bare α-Al2O3 (0001) substrate, C atom (in C11H10Co2O5; bonded to O and Co; one of 5 alike) of the adsorbed product of the step CCTBA → CO* + C11H10Co2O5* (CCTBA dissociates at its Co-C bond), adsorbate coverage of 0.73 per nm²; HSE06 ΔSCF on r²SCAN+rVV10 geometries (remark: its lab check passed, but had no case like this; the product may have lower forms; less sure, as electrons probably drifted into a level that the hole pulls down); C 1s binding energy (referenced to the vacuum level of the adsorbate-free surface, calibrated to one measured line): 292.50 eV
amorphous In-Ga-Zn oxide (In:Ga:Zn = 3:1:1), O atom (of a hydroxyl; neighbours Ga at 1.93 Å (which has 5 O), Ga at 2.11 Å (6 O), In at 2.62 Å (6 O); H at 0.982 Å; 0.98 Å from the defect) at interstitial H (charge +1; as a hydroxyl; nearest metals Ga at 2.4 Å, In at 2.6 Å, Ga at 2.6 Å, In at 2.9 Å and In at 2.9 Å); LAK on r²SCAN geometries (remark: such values missed their lab check; a learned potential made the glass); C_Q(¹⁷O): -4.81 MHz; quadrupolar asymmetry: 0.80